Calculated properties

When the gas-phase reaction Nb(OMe)5 + NH3 → Nb(NH2)(OMe)4 + MeOH is calculated with r²SCAN-D4//PBE0-D3(BJ) (remark: not checked against measurements), the molar enthalpy of reaction, Δ_rH_m, at 298 K is 51.2 kJ mol⁻¹.

When the splitting of Si(OH)3-OH at its Si-O bond by HF with water as the solvent (1 further explicit water, etchant at 1 mol/L, an alternative to the lowest path found, associative path) is calculated with ωB97M-V/C-PCM//B3LYP-D4 (remark: this method missed its lab check), the largest free energy barrier at 25 °C measured from the reactants or any preceding minimum is 88.3 kJ mol⁻¹.

We ran detailed balance with unit sticking on optB88-vdW//rev-vdW-DF2 on CH3CH(CH3)NCCH2* on Al/Ni-terminated NiAl(110) (remark: the same calculation in rev-vdW-DF2 missed its lab check on binding energies) and found that its log₁₀ of the desorption rate coefficient in s⁻¹ at 200 °C is 0.0, its log₁₀ of the desorption rate coefficient in s⁻¹ at 300 °C is 3.3 and its log₁₀ of the desorption rate coefficient in s⁻¹ at 400 °C is 5.6.

We ran rev-vdW-DF2 on F(ads) on Rh(111) predosed with O to 11.9 atoms per nm² (1.01 nm² cell) (remark: this method missed its lab check on clean surfaces) and found that its adsorption energy E_ads (negative = bound) is -3.24 eV and its change in adsorption energy relative to the clean surface (positive = weaker binding) is 0.53 eV.

We ran DFT-r2SCAN on interstitial F in amorphous InGaZnO4 (cooled at 270 K/ps) (charge -1, as a fluoride ion, with F bonded to Zn at 2.05 Å, Ga at 2.16 Å, In at 2.25 Å) (remark: a learned potential made the glass) and found that its highest harmonic LVM wavenumber of the defect in a rigid host is 354 1/cm and its atoms-in-molecules (AIM) charge on that fluorine atom is -0.81 e.

When wurtzite Al0.67Sc0.33N with B on 16.7% of the cation sites ((0001) film at 0% biaxial strain, one quasi-random Al24Sc16B8N48 cell) is calculated with DFT-r2SCAN (remark: the same calculation in HSE06 missed its lab check), the theoretical bandgap (counting any defect levels) is 2.5 eV.

We ran HSE06-D3(BJ)//r²SCAN+rVV10 with a ωB97M-V cluster correction on the etch step (*O)2SiF2 + CHF3(g) → (*O)SiF3 + *OCHF2 (CHF3 breaking the Si-O back bond; once the site has reacted with 1 HF) on α-cristobalite SiO2(101) surface with a coverage of 4.9 F/nm² (1.63 nm² cell) (remark: r2SCAN+rVV10 missed its lab check on barriers) and found that its activation energy E_a with respect to the adsorbed reactant state is 2.84 eV, its transition-state energy relative to the separated reactants is 2.63 eV, its back-reaction barrier is 2.43 eV and its overall energy barrier (largest rise from any state to a later one) is 2.84 eV.

We ran r²SCAN+rVV10 on a surface Hf atom (bonded to 6 O, and to O of the adsorbate; 1.3 Å below the adsorbate-free surface's top heavy atom) beside intact adsorbed iPrOH on HfO2(-111) (monoclinic, clean surface) (coverage 0.76 per nm²) and found that its shortest Hf-O bond distance is 2.09 Å, its longest Hf-O bond distance is 2.20 Å and its distance from surface Hf to the bonded O atom of the adsorbate is 2.21 Å.

When the gas-phase dissociative ionization e⁻ + pyridazine → C4H3N2 (SMILES [c]1ccnnc1) + H⁺ + 2 e⁻ is calculated with CCSD(T)//ωB97X-D3(BJ), the thermochemical threshold E_th(0 K) is 18.35 eV.

We ran rev-vdW-DF2 on r²SCAN+rVV10 geometries on the reaction Si-C + NH3 → Si-NH2 + H-C of one molecule with one Si-C bond in a-SiOC (9 at.% C, H-free, Si42C10O64 supercell) (at one 1.97 Å bond picked as typical, with the attacked Si bonded to 3 O and 1 C, and the leaving C to 4 Si at angles of 100°, 110° and 111° to the bond) (remark: barely checked against measurements; the glass is a bond-switching model; other bonds change too; probably about 0.2 eV too low, to judge by coupled cluster on molecules; includes the molecule's move from another atom, where it may react more easily) and found that its E_a (from the molecule's lowest state next to the bond) is 2.00 eV.

We ran HSE06 on r²SCAN geometries on a Ga atom (bonded to 4 O; to 5 O without the defect; 2.20 Å from the defect) at an O vacancy holding one H (charge -1; as H on metal; the missing O was bonded to 3 Ga and 1 Zn; nearest metals Ga at 2.0 Å, Ga at 2.2 Å, Ga at 2.4 Å, Zn at 2.4 Å and Ga at 3.0 Å) in amorphous In-Ga-Zn oxide (In:Ga:Zn = 1:3:2) (remark: such values missed their lab check; a learned potential made the glass; it may ionize in a larger cell; metals trap two of the electrons, and in HSE06 such forms are almost never as stable as charge +1; includes a lasting rearrangement of the glass) and found that its C_Q (e²qQ/h) of ⁷¹Ga is 15.8 MHz.

When a neutral Cs atom interacting with a neutral Ta atom in vacuum (lowest electronic state found, spin-unrestricted) is calculated with scalar-relativistic r²SCAN, the twice the total spin projection (2S_z) at 1 Å is 2, the twice the total spin projection (2S_z) at 1.1 Å is 2, the twice the total spin projection (2S_z) at 1.2 Å is 2, the twice the total spin projection (2S_z) at 1.3 Å is 4, the twice the total spin projection (2S_z) at 1.4 Å is 4 and the twice the total spin projection (2S_z) at 1.5 Å is 4.

When substitutional copper on the indium site with additional hydrogen in the vicinity of the amorphous Al2O3/bixbyite In2O3(001) interface (3.7 Å into the bixbyite In2O3 from interface 1) is calculated with DFT-HSE06 (remark: one site in one model; not checked against measurements), the reaction energy ΔE for passivation with a reservoir of H2 molecules and the Fermi level in the middle of the bixbyite In2O3 band gap (exothermic if ΔE < 0) is -2.38 eV.

When gaseous Nb(NMe2)3⁺ (doublet, cation of: tris(dimethylamido)niobium) is calculated with ωB97X-D3(BJ), the distance from the niobium centre to a ligand nitrogen atom is 1.917 Å and the N–Nb–N interatomic angle is 119 °.

We ran HSE06//r²SCAN+rVV10 on the removal of one surface atom as GeH(g) on H/Si0.5Ge0.5(100)-(2×1) (one H per dimer atom) + 13.1 O(ads) per nm² (1.23 nm² cell) (remark: not checked against measurements; a rebuilt layer, which a real surface needn't reach; an upper bound; one random arrangement of the alloy) and found that its lowest-energy removal cost among the sites examined, any ligands taken off the surface is 3.25 eV.

When a Zn atom (neighbours O at 1.85, 1.90 and 2.00 Å; H at 1.81 Å; nearest metal Zn at 2.83 Å; 1.81 Å from the defect) at interstitial H (charge 0; as H on metal; nearest metals Zn at 1.8 Å, Zn at 1.8 Å, Zn at 2.1 Å, Zn at 2.4 Å and Ga at 3.0 Å) in amorphous In-Ga-Zn oxide (In:Ga:Zn = 1:3:6) is calculated with DFT-r2SCAN (remark: a learned potential made the glass; the structure isn't a minimum in HSE06; this form is never the stable one in HSE06), the s contribution to the local spin moment in the PAW sphere is -0.005 electrons, the spin-up minus spin-down p occupancy of the atom's PAW sphere is 0.015 electrons and the d-projected spin population within the atomic PAW sphere is 0.040 electrons.

We ran transition-state theory on optB88-vdW//r²SCAN+rVV10 on butylphosphonic acid adsorbed on Si(100)-(2×1):H with one H per dimer atom (1.18 nm² cell) (remark: not checked against measurements) and found that its lg(k_des/s⁻¹), molecular desorption, T = 150 °C is 9.8, its lg(k_des/s⁻¹), molecular desorption, T = 250 °C is 11.5 and its lg(k_des/s⁻¹), molecular desorption, T = 350 °C is 12.6.

We ran HSE06 on r²SCAN geometries on an In atom (neighbours O at 2.12, 2.17, 2.18, 2.19 and 2.20 Å; nearest metal Zn at 2.87 Å; 2.19 Å from the defect) at an O vacancy (charge +1; the missing O was bonded to 3 In and 2 Zn; nearest metals Zn at 1.8 Å, In at 2.2 Å, In at 2.4 Å, Zn at 2.5 Å and In at 2.7 Å) in non-crystalline In-Zn oxide of metal composition In:Zn = 1:2 (remark: a learned potential made the glass; it may ionize in a larger cell; this form is never the stable one in HSE06) and found that its s contribution to the local spin moment in the PAW sphere is 0.042 electrons, its spin-up minus spin-down p occupancy of the atom's PAW sphere is 0.036 electrons and its d-projected spin population within the atomic PAW sphere is 0.011 electrons.

We ran optB88-vdW//r²SCAN+rVV10 on tricarbonyl(trimethylenemethane)ruthenium adsorbed on a full inhibitor layer of pyrrole (bound by pyrrole → C4H4N* + ½ H2; 3.9 per nm²) on bare TiN(100) (1.78 nm² cell) (remark: not checked against measurements) and found that its non-dissociative adsorption energy (negative if bound) is -1.10 eV.

We ran DFT (LDA) on m-phase ZrO2 (P21/c) containing yttrium at 12.5% and molybdenum at 6.25% of all cations (stress-free, one quasi-random Zr26Y4Mo2O64 cell) and found that its tr(ε^S)/3 (static, relative) is 20.8, its lowest principal static dielectric constant at constant strain is 16.7, its middle principal static relative permittivity at fixed strain is 21.8 and its largest principal static dielectric constant at fixed strain is 23.9.

When a-InGaZnO (In:Ga:Zn = 4:1:1) (defect-free, quenched sample 3) is calculated with HSE06 ΔSCF on r²SCAN geometries (remark: such values missed their lab check; a learned potential made the glass), the offset of the average oxygen 1s minus indium 3d binding-energy difference from the crystalline In2O3 value is -0.09 eV, the change in mean [BE(O 1s) − BE(Ga 2p)] vs. crystalline β-Ga2O3 is -0.40 eV and the offset of the average oxygen 1s minus zinc 2p binding-energy difference from the crystalline ZnO value is -0.63 eV.

We ran DFT-PBEsol on Mo_3/ML-WSe2 (ML = monolayer) (lowest form found, unreacted with the surface) (remark: the same calculation in r2SCAN+rVV10 missed its lab check; rests on an intact structure that is metastable against reacting with the surface) and found that its binding energy of one atom to the rest of the adsorbed cluster, relative to an isolated adatom (positive if bound) is 3.29 eV.

When an O atom (bonded to 3 In and 1 Ga at 2.05 to 2.31 Å) in a-InGaZnO (In:Ga:Zn = 2:1:1) (defect-free, quenched sample 1) is calculated with r²SCAN with semicore states (remark: such values missed their lab check; a learned potential made the glass), the ¹⁷O C_Q is -2.63 MHz.

When the band of the skeletal bend at Zr bonded to seven O (mixed with the skeletal bend at Mo bonded to Cl and four O; 3 modes per cell) at the reacting site after the step O-H* + MoO2Cl2 → O-MoO2Cl* + HCl on hydroxylated monoclinic ZrO2(-111) slab carrying 4.5 bridging OH groups per square nanometer (1.3 nm² cell) is calculated with r²SCAN+rVV10 (remark: the product may have lower forms; less sure, as it couples to atoms that were held), the fraction of the band's vibrational character from the assigned motion is 48 %.

We ran CCSD(T)//ωB97X-D3(BJ) on the gas-phase EI fragmentation CHF=CH + e⁻ → [F]⁺ + C2H2 + 2e⁻ (parent molecule: 2-fluorovinyl radical) (remark: not checked against measurements) and found that its thermochemical threshold E_th(0 K) is 19.19 eV.

When gaseous NbO(OH) (name: hydroxooxoniobium) is calculated with ωB97M-V//ωB97X-D3(BJ), the Nb 4d character of the orbital vacated on vertical ionization is 80 %, the O 2p character of the orbital vacated on vertical ionization is 11 %, the weight of the vertical-ionisation hole orbital outside the span of the occupied free-atom shells is 8 % and the √⟨r²⟩ of the orbital emptied upon vertical ionization is 1.4 Å.

We ran r²SCAN+rVV10 on an O vacancy near the interface of amorphous HfO2 on monolayer MoS2 (5.2 Å into the amorphous HfO2 from interface 1, at a site bonded to 4 Hf) (remark: one site in one model; shallow levels aren't counted; a nearby site is lower; a lower state of another sort isn't counted; a lower structure may be missing) and found that its equilibrium defect charge for any Fermi-level position within the band gap of monolayer MoS2 is 2 e.

We ran ωB97M-V/SMD//B3LYP-D4 on the aqueous cleavage of the Si-O bond of Si(OH)3-OTi(OH)3 (a cluster model of a silicate of Ti) by water (helped by H3PO4) (3 further explicit waters, etchant at 1 mol/L, associative path) (remark: this method missed its lab check; the change with temperature is unreliable; the metal has fewer neighbors than in many solids, so may react far more easily than its film; the metal may hold too few waters; forms with a further bridge, which can be much lower, were left out) and found that its largest free energy barrier at 80 °C measured from the reactants or any preceding minimum is 100.5 kJ mol⁻¹, its log10 of the Eyring rate constant per bond (s⁻¹) at 80 °C and 1 M etchant is -2.0, its largest free energy barrier at 160 °C measured from the reactants or any preceding minimum is 121.1 kJ mol⁻¹ and its log10 of the Eyring rate constant per bond (s⁻¹) at 160 °C and 1 M etchant is -1.6.

When the gas-phase reaction SiH2Me2 + NH3 → SiH2Me(NH2) + CH4 is calculated with ωB97M-V//PBE0-D3(BJ) (remark: not checked against measurements; the barrier from the reactants' complex may be much higher), the one-step enthalpic barrier at 298 K, measured from the isolated reactants is 205.9 kJ mol⁻¹, the single-step activation free energy from separated reactants at 298 K and 1 bar is 246 kJ mol⁻¹, the single-step activation free energy from separated reactants at 500 K and 1 bar is 274 kJ mol⁻¹ and the single-step activation free energy from separated reactants at 700 K and 1 bar is 302 kJ mol⁻¹.

We ran ωB97M(2)//PBE0-D3(BJ) on the gas-phase reaction GeCl3(hmds) → GeCl3 + hmds (hmds: bis(trimethylsilyl)amido) (remark: not checked against measurements) and found that its ΔH_diss(298 K) of the bond is 382.7 kJ mol⁻¹.

When the F-43m InAs host with tin incorporated at 3.7% of the indium lattice positions (6.6×10²⁰ cm⁻³) (periodic array of neutral dopants, at the undoped r2SCAN+rVV10 lattice, no spin-orbit coupling) is calculated with HSE06 on r²SCAN geometries (remark: this method missed its lab check), the theoretical change in E_g on adding as many electrons to the undoped host in jellium is -0.038 eV.

When Ag in place of one Co atom in the top plane of the ferromagnetic Co(0001) surface is calculated with rev-vdW-DF2 (remark: this method missed its lab check on pure metals), the E_sub (Ag from Ag(s), Co to FM Co(s)) is 0.35 eV and the segregation energy E_seg with respect to the same type of site at a depth of 4.0 Å (negative if this site is favoured) is -1.23 eV.